Calculations on rutile TiO2 with 1 In for Ti and 1 Cl for O in 16 formula units (lowest arrangement found, stress-free, space group Cm) with r2SCAN+rVV10 (remark: not checked against measurements; the rutile cell can't hold a distortion that may lower it) yield a normalised weight w_O at the valence band edge of 0.95, a normalized projection of the CBM onto Ti atoms of 0.95 and a normalized projection of the CBM onto O atoms of 0.05.